- (100) tetragonal Zn2SnSb2 surface (I4cm), 16.6 Å thick: optPBE-vdW density of states within about 0.2 eV of the Fermi level 0.273 states/eV per atom
- (110) tetragonal PdPt2 surface (I4/mmm), 7.8 Å thick: MS-B86bl density of states within about 0.2 eV of the Fermi level 1.691 states/eV per atom
- (111) cubic Ni2As surface (Fm-3m), 6.2 Å thick: DFT (r2SCAN) density of states within about 0.2 eV of the Fermi level 0.675 states/eV per atom
- Sc2PtPd (Fm-3m), (110) surface, 11.5 Å film: DFT (PBEsol) density of states within about 0.2 eV of the Fermi level 0.678 states/eV per atom
- (001) orthorhombic SnInZr surface (Cmcm), 10.4 Å thick: DFT (PBEsol) (remark: doubtful) density of states within about 0.2 eV of the Fermi level 0.468 states/eV per atom
- PdPtGe (P63mc): hybrid DFT (HSE06) density of states within about 0.2 eV of the Fermi level 0.247 states/eV per atom
- CoFe3Mn, (010) slab, slab thickness of about 8 Å, surface indexed in the ordered cell: HISS density of states within about 0.2 eV of the Fermi level 0.191 states/eV per atom, spin polarisation near the Fermi level 9.73 %, largest spin moment on one atom 4.012 μB
- Ta2CrS5Se (Cm), sheet, 1 layer: r²SCAN+D3(BJ) density of states within about 0.2 eV of the Fermi level 0.365 states/eV per atom, spin polarisation near the Fermi level -100 %, largest spin moment on one atom 2.259 μB
- (010) monoclinic Nb2AlTiC4 surface (C2/m), 6.2 Å thick: hybrid DFT (HSE06) density of states within about 0.2 eV of the Fermi level 0.250 states/eV per atom
- (100) tetragonal AlNiRuNb surface (I-4m2), 6.0 Å thick: DFT (r2SCAN) density of states within about 0.2 eV of the Fermi level 0.739 states/eV per atom
- (001) monoclinic V2Ti2C3 surface (C2/m), 4.9 Å thick: DFT (PBEsol) density of states within about 0.2 eV of the Fermi level 1.014 states/eV per atom
- monoclinic Mo3Ta (C2/m): hybrid DFT (HSE06) density of states within about 0.2 eV of the Fermi level 0.352 states/eV per atom
- (11-20) trigonal NbTaC surface (P3m1), 6.2 Å thick: DFT (PBEsol) density of states within about 0.2 eV of the Fermi level 0.937 states/eV per atom
- tetragonal Al4Ni2RhIr (P4/mmm): N12 density of states within about 0.2 eV of the Fermi level 0.399 states/eV per atom
- (010) monoclinic Ag3PtMg2O6 surface (C2/m), 13.8 Å thick: hybrid DFT (HSE06) density of states within about 0.2 eV of the Fermi level 0.379 states/eV per atom
- Rh2Pt (I4/mmm): DFT (LDA) density of states within about 0.2 eV of the Fermi level 1.570 states/eV per atom, mean Fermi velocity 4.280 10⁵ m/s
- (100) tetragonal U2SbN2 surface (I4/mmm), 7.6 Å thick: DFT (PBEsol) density of states within about 0.2 eV of the Fermi level 1.530 states/eV per atom, spin polarisation near the Fermi level 65.52 %, largest spin moment on one atom 0.908 μB
- tetragonal V2S (P4/nmm), free-standing 2D crystal, layer count 2: vdW-DF2 density of states within about 0.2 eV of the Fermi level 0.748 states/eV per atom
- tetragonal AlTiN (I-4m2): DFT (PBEsol) density of states within about 0.2 eV of the Fermi level 0.669 states/eV per atom, elastic constant C11 191.9 GPa, elastic constant C12 191.9 GPa, elastic constant C13 129.3 GPa, elastic constant C33 247.5 GPa, elastic constant C44 16.75 GPa
- tetragonal SnRhSr (P4/nmm): MS-PBEl density of states within about 0.2 eV of the Fermi level 0.732 states/eV per atom
- (110) monoclinic Mo4W3 surface (C2/m), 4.3 Å thick: DFT (r2SCAN) density of states within about 0.2 eV of the Fermi level 1.035 states/eV per atom
- (101) tetragonal LaMg3Ca2 surface (P4/mmm), 11.1 Å thick: DFT (PBEsol) density of states within about 0.2 eV of the Fermi level 1.056 states/eV per atom
- Nb5Pd4Au (P4/mmm), (101) surface, 11.1 Å film: r²SCAN+D3(BJ) density of states within about 0.2 eV of the Fermi level 0.900 states/eV per atom
- (101) epsilon-Ti2N surface (P42/mnm), 7.7 Å thick: DFT (r2SCAN) density of states within about 0.2 eV of the Fermi level 1.028 states/eV per atom
- (10-10) hexagonal Al3CuMg3Ge2 surface (P-62m), 17.4 Å thick: hybrid DFT (HSE06) density of states within about 0.2 eV of the Fermi level 0.202 states/eV per atom
- rhombohedral AgRu2Y4 (R-3m): vdW-DF3-opt2 density of states within about 0.2 eV of the Fermi level 0.503 states/eV per atom
- LaMg8, (110) slab, ~14 Å thick ({100} of the parent cubic lattice), outermost Mg replaced by In: DFT (r2SCAN) density of states within about 0.2 eV of the Fermi level 0.542 states/eV per atom
- Y2Zn6Ge3 (P-62m), (10-10) surface, 6.5 Å film: DFT (PBEsol) density of states within about 0.2 eV of the Fermi level 0.444 states/eV per atom
- Ti3WIr2 (P4/mmm), (110) surface, 8.8 Å film: DFT (PBEsol) density of states within about 0.2 eV of the Fermi level 0.919 states/eV per atom
- Ti2Mo (I4/mmm), (001) surface, 4.7 Å film: DFT (PBEsol) density of states within about 0.2 eV of the Fermi level 1.352 states/eV per atom
- monoclinic SnZrS2Te2 (Pm), free-standing 2D crystal, layer count 5: DFT (r2SCAN) density of states within about 0.2 eV of the Fermi level 0.248 states/eV per atom
- ZnCoMn2, (110) slab, ≈8 Å thick, Zn → Hg substitution at the outermost Zn sites: DFT (r2SCAN) density of states within about 0.2 eV of the Fermi level 0.627 states/eV per atom, spin polarisation near the Fermi level -34.49 %, largest spin moment on one atom 3.848 μB